Computed values

* CdSn5Te5S [Cm]: SevenNet-l3i5 (machine-learned potential) (remark: doubtful: the cell and its end members may not have kept one structure) enthalpy of mixing ΔH_mix from the C2/m end members CdSn5Te6 and CdSn5S6 4.802 meV per atom